Calculations on Sc6Tl2InS3 in C2/m with PBEsol yield a density of electronic states g(E) within roughly 0.4 eV on either side of the Fermi level of 0.504 states/eV per atom, an arithmetic mean of the Voigt and Reuss shear moduli of 44.89 GPa, a VRH Young's modulus of 114.0 GPa, a Poisson's ratio (Voigt–Reuss–Hill average) of 0.270, a vL (polycrystal) of 4.847 km s⁻¹ and a speed of sound (shear waves, polycrystal) of 2.722 km s⁻¹.

Calculations on SrCu3S3O in Pm with r2SCAN yield a density of electronic states g(E) within roughly 0.4 eV on either side of the Fermi level of 0.306 states/eV per atom and an ω_max(Γ) of the simulation cell of 435.4 cm^-1.